Simulation summary

With r2SCAN, we obtain for Ba4Nd2Cu5TaO14 (P4/mmm) (remark: 4f levels left out) a calculated VBM–CBM gap of 0.00 eV.
With DD-r²SCANH, we obtain for VAlSi30C32 (P-43m) a calculated VBM–CBM gap of 2.38 eV.